Simulation summary

RPBE//r2SCAN+rVV10 predicts that a neutral Bi atom on Si's site in biaxially strained (+3.0%) clean Si(001)-(2×1) (slab model with a 2.51 nm² lateral cell) (remark: r2SCAN+rVV10 missed its lab check; a bare dimer is flat rather than buckled in some state; includes a rearrangement of the surface; its electronic state is in doubt; on this stretched face a flat dimer may be lower; the reference has a trapped carrier, so it depends on that one's depth) has a segregation energy from the ninth atomic layer to the fourth atomic layer (under a dimer row) (negative if favourable) of -0.57 eV.